Computed values

Crystal, Symmetry, Method, Shear modulus μ [GPa], Modulus of elasticity in tension [GPa]
Ni₈Pt, "P3̄m1, No. 164", r2SCAN, 107, 274
AuIn2Bi, P-3m1, r2SCAN+rVV10, 19.7, 53.9
MnCoNi3Be2Si, P4/nmm, r2SCAN, 91, 236
RbAl(SeO₄)₂, "P3̄, No. 147", r2SCAN, 26, 60
K₃Mg₃Mn₂Zn₇SbP₈, "Cm, No. 8", r2SCAN, 33, 81
Li₇SbSe₂, "I4/mmm, No. 139", r2SCAN, 29, 67
YTh₃Cr₈Al₆C₆, "Cm, No. 8", r2SCAN, 95, 225
Au3AlO4, Cccm, r2SCAN, 24, 68